- (NH4)2SrFe(CN)6·2H2O in No. 15: r²SCAN+rVV10 formation energy per atom -0.41 eV per atom
- In$_4$Se$_4$Sn in Pa$\bar{3}$: r²SCAN+rVV10 formation energy per atom -0.60 eV per atom
- LiPt2Al in I4/mmm: r²SCAN formation energy per atom -1.01 eV per atom
- Ca3C3Se in Cmmm: r²SCAN formation energy per atom -0.73 eV per atom
- CoS$_2$Ti in Pnma: r²SCAN formation energy per atom -1.04 eV per atom
- Br$_6$CaTlV in C2/c: r²SCAN+U+rVV10 formation energy per atom -1.41 eV per atom
- Ag$_3$Al$_6$Ga in P$\bar{3}$m1: r²SCAN formation energy per atom 0.02 eV per atom
- K$_4$LaNp$_3$O$_{12}$ in C2/m: r²SCAN+U formation energy per atom -2.93 eV per atom
- Sr2YCo2GaO7 in Ima2: r²SCAN+U formation energy per atom -2.52 eV per atom
- CrMoP in P$\bar{6}$2m: r²SCAN formation energy per atom -0.39 eV per atom
- C$_{15}$H$_{12}$ClN$_3$O$_5$ in P2$_1$: r²SCAN+rVV10 formation energy per atom -0.20 eV per atom
- Bi3Mn4O12(NO3) in P312: r²SCAN+U+rVV10 formation energy per atom -1.53 eV per atom
- Hf3AlB8 in P6/mmm: r²SCAN formation energy per atom -0.77 eV per atom
- K$_2$O$_2$STi in C2/c: r²SCAN formation energy per atom -2.36 eV per atom
- GeOsSiY in P2$_1$/m: r²SCAN formation energy per atom -0.77 eV per atom
- CsLiS in P4/nmm: r²SCAN+rVV10 formation energy per atom -1.42 eV per atom
- Ge$_3$Sc$_2$Zn$_6$ in P$\bar{6}$2m: r²SCAN formation energy per atom -0.30 eV per atom
- Br$_6$Cs$_2$IrRb in Fm$\bar{3}$m: r²SCAN+rVV10 formation energy per atom -1.37 eV per atom
- Cu$_3$LaS$_3$ in P$\bar{3}$1m: r²SCAN formation energy per atom -1.03 eV per atom
- Co$_3$IrLa$_8$ in Cm: r²SCAN formation energy per atom -0.07 eV per atom
- AuGe$_2$PtSc$_2$ in P3m1: r²SCAN formation energy per atom -0.97 eV per atom
- CuIrZr$_4$ in I422: r²SCAN formation energy per atom -0.43 eV per atom
- BiCl$_6$InPb in P$\bar{3}$1c: r²SCAN+rVV10 formation energy per atom -1.21 eV per atom
- Ag$_5$CuF$_6$ in P$\bar{1}$: r²SCAN formation energy per atom -1.19 eV per atom
- Ag$_6$Pd in R$\bar{3}$m: r²SCAN formation energy per atom -0.01 eV per atom
- LiS$_2$U in R$\bar{3}$m: r²SCAN formation energy per atom -1.74 eV per atom
- GePtYb in Pnma: r²SCAN formation energy per atom -1.10 eV per atom
- H$_5$KNa$_4$ in C2/m: r²SCAN formation energy per atom -0.26 eV per atom
- Cl$_4$PbSr in I4$_1$/amd: r²SCAN+rVV10 formation energy per atom -2.18 eV per atom
- CuGa$_2$Mn in P4/mmm: r²SCAN formation energy per atom -0.14 eV per atom
- AgBr$_6$K$_4$ in P4/mnc: r²SCAN+rVV10 formation energy per atom -1.52 eV per atom
- Rh$_4$RuV$_4$ in I4/mmm: r²SCAN formation energy per atom -0.32 eV per atom